r²SCAN predicts that Sr4CuAuSb2 (space group P4/mmm, No. 123) (in the Sr4CuAuBi2 lattice) has a Voigt–Reuss–Hill shear modulus of 21.51 GPa, a polycrystalline Young's modulus (Hill) of 53.26 GPa, a c11 of 61.40 GPa, a c12 of 28.63 GPa and a c13 of 12.16 GPa.
SevenNet-0 (machine-learned potential) gives TiRhCoCd (space group F-43m) a Voigt–Reuss–Hill shear modulus of 21.47 GPa, a polycrystalline Young's modulus (Hill) of 61.50 GPa, a c11 of 166.7 GPa, a c12 of 142.6 GPa, a c44 of 31.56 GPa and a Hill-averaged Poisson ratio of 0.432.